With r2SCAN+rVV10, we obtain for the Ru₅Si₃(010) [Pbam]/SnF₄(001) [I4/mmm] interface, coincidence cell 2 a shortest interfacial contact distance of 1.69 Å and an interface dipole potential of -2.50 eV. Calculations on the AlF₃(0001) [R3̄c]/WS₂(0001) [P6₃/mmc] interface with r2SCAN+rVV10 yield a shortest interfacial contact distance of 2.93 Å and an interface dipole potential of -0.0602 eV. With r2SCAN+rVV10, we obtain for the RhSi(110) [P2₁3]/SnO₂(110) [P4₂/mnm] interface, coincidence cell 4 a shortest interfacial contact distance of 1.69 Å and an interface dipole potential of -1.02 eV. Calculations on the Nb₃Te₄(112̄0) [P6₃/m]/SnS₂(0001) [P3̄m1] interface with r2SCAN+rVV10 yield a shortest interfacial contact distance of 2.28 Å and an interface dipole potential of -0.912 eV.